| Compound | Space group | Functional | Heat of formation [eV per atom] |
|---|---|---|---|
| LiCaP | P4/nmm, tetragonal | r2SCAN meta-GGA | -1.18 |